Task: estimate the GFN1-xTB (tight binding) result for CoNi4Si10 [R-3m] (-2% uniaxial strain along [0001]).
Answer: strain energy per atom 1.535 meV/atom and uniaxial stress (tension positive) -1.937 GPa

Task: estimate the SevenNet-0 (machine-learned potential) result for cobalt aluminide [Cm] (+1% biaxial strain in the (010) plane).
Answer: strain energy per atom 1.190 meV/atom and avg. in-plane stress (+ = tension) 1.605 GPa

Q: What does r²SCAN give for Al<sub>2</sub>In<sub>2</sub>BiAs<sub>2</sub>Sb [Pmm2] (-1% uniaxial strain along [010])?
A: The strain energy per atom is 0.751 meV/atom and the uniaxial stress (tension positive) is -0.803 GPa.

Q: What does CHGNet 0.3.0 (machine-learned potential) give for zirconium oxide [P4<sub>2</sub>/nmc] (-3.6% biaxial strain in the (001) plane, other dimensions held)?
A: The strain energy per atom is 48.81 meV/atom and the avg. in-plane stress (+ = tension) is -20.97 GPa.

Q: What does GFN1-xTB (tight binding) give for ordered GaAs<sub>0.5</sub>P<sub>0.5</sub> [Cm] (-2% uniaxial strain along [001])?
A: The strain energy per atom is 3.578 meV/atom and the uniaxial stress (tension positive) is -2.445 GPa.

Q: What does GGA-PBE give for tetragonal lead titanium oxide (-3% uniaxial strain along [100])?
A: The strain energy per atom is 4.743 meV/atom and the uniaxial stress (tension positive) is -3.502 GPa.

Q: What does GGA-PBEsol give for In<sub>2</sub>GaAsSb<sub>2</sub> [Imm2] (+3.6% biaxial strain in the (010) plane, other dimensions held)?
A: The strain energy per atom is 25.32 meV/atom and the avg. in-plane stress (+ = tension) is 3.471 GPa.

Q: What does PET-OMAD-S (machine-learned potential) give for InGa2As3 [I-4m2] (+2.4% biaxial strain in the (001) plane, other dimensions held)?
A: The strain energy per atom is 10.82 meV/atom and the avg. in-plane stress (+ = tension) is 2.809 GPa.

Task: estimate the DFT-LDA result for Sr2SnTiO6 [I4/m] (-1.5% biaxial strain in the (100) plane, other dimensions held).
Answer: strain energy per atom 7.984 meV/atom and avg. in-plane stress (+ = tension) -7.232 GPa

Q: What does PBE+D3(BJ) give for Janus SnSSe [P3m1] (-1.5% biaxial strain in the (0001) plane)?
A: The strain energy per atom is 4.613 meV/atom and the avg. in-plane stress (+ = tension) is -2.076 GPa.

Q: What does DFT-LDA give for RuCu<sub>3</sub>Al<sub>8</sub> [C222] (+2% biaxial strain in the (010) plane) (remark: doubtful)?
A: The strain energy per atom is 5.332 meV/atom.

Task: estimate the r²SCAN result for Ga<sub>3</sub>P<sub>2</sub>Sb [P3m1] (-1% biaxial strain in the (0001) plane).
Answer: strain energy per atom 2.568 meV/atom and avg. in-plane stress (+ = tension) -1.720 GPa

Q: What does GGA-PBE give for InGaS3 [C2/m] (-2% biaxial strain in the (100) plane)?
A: The strain energy per atom is 3.166 meV/atom and the avg. in-plane stress (+ = tension) is -1.121 GPa.

Task: estimate the vdW-DF result for Ti<sub>2</sub>N<sub>2</sub>O [Cmc2<sub>1</sub>] (-1.5% uniaxial strain along [100]).
Answer: strain energy per atom 1.202 meV/atom and uniaxial stress (tension positive) -1.480 GPa

Q: What does r²SCAN give for ordered Sn<sub>0.25</sub>Si<sub>0.75</sub> [P-4m2] (-3% biaxial strain in the (001) plane)?
A: The strain energy per atom is 20.24 meV/atom and the avg. in-plane stress (+ = tension) is -4.771 GPa.

Q: What does r²SCAN give for La4N3F3 [P2/m] (-1.5% biaxial strain in the (001) plane)?
A: The strain energy per atom is 2.829 meV/atom and the avg. in-plane stress (+ = tension) is -1.733 GPa.

Task: estimate the SevenNet-0 (machine-learned potential) result for Ta4CN [P31m] (+1% biaxial strain in the (0001) plane, other dimensions held).
Answer: strain energy per atom 5.026 meV/atom and avg. in-plane stress (+ = tension) 5.682 GPa

Task: estimate the rigid-ion Morse (force field) result for zinc metagermanate [C2/c] (+1.2% uniaxial strain along [001]).
Answer: strain energy per atom 0.887 meV/atom and uniaxial stress (tension positive) 1.802 GPa

Task: estimate the PBE+D3(BJ) result for WMoS<sub>2</sub>Se<sub>2</sub> [P-6m2] (-1.5% biaxial strain in the (0001) plane).
Answer: strain energy per atom 7.240 meV/atom and avg. in-plane stress (+ = tension) -4.133 GPa

Task: estimate the r²SCAN result for ScInO3 [R3c] (-0.5% biaxial strain in the (10-10) plane).
Answer: strain energy per atom 0.516 meV/atom and avg. in-plane stress (+ = tension) -1.359 GPa

Task: estimate the MACE-MPA-0 (machine-learned potential) result for CsBa<sub>2</sub>AsCl<sub>2</sub> [P-6m2] (+1.5% uniaxial strain along [11-20]).
Answer: strain energy per atom 0.816 meV/atom and uniaxial stress (tension positive) 0.440 GPa

Q: What does GGA-PBEsol give for PbSrTi2O6 [Fm-3m] (+2% uniaxial strain along [001])?
A: The strain energy per atom is 3.629 meV/atom and the uniaxial stress (tension positive) is 4.944 GPa.

Task: estimate the MACE-MPA-0 (machine-learned potential) result for ordered Ge<sub>0.3125</sub>Si<sub>0.6875</sub> [Pm] (+1% biaxial strain in the (001) plane, other dimensions held).
Answer: strain energy per atom 2.630 meV/atom and avg. in-plane stress (+ = tension) 1.937 GPa

Q: What does r²SCAN give for nitratine (sodium nitrate) (+0.5% uniaxial strain along [11-20])?
A: The strain energy per atom is 0.014 meV/atom and the uniaxial stress (tension positive) is 0.209 GPa.